crystal, symmetry, functional, calculated bandgap energy [eV]
Ba₂CdSb₂, "Cmc2₁, no. 36", PBE, 0.50